Calculated properties

MoN [Pnma], Br at a vacancy trap on the N sublattice | RPBE on rescaled r2SCAN geometries (remark: not checked against measurements; the small cell strains the interstitial, raising its energy) | log10 of the vacancies per host atom needed to trap half of the Br (100 °C) -48.4 | log10 of the vacancies per host atom needed to trap half of the Br (400 °C) -26.8 | log10 of the vacancies per host atom needed to trap half of the Br (800 °C) -16.8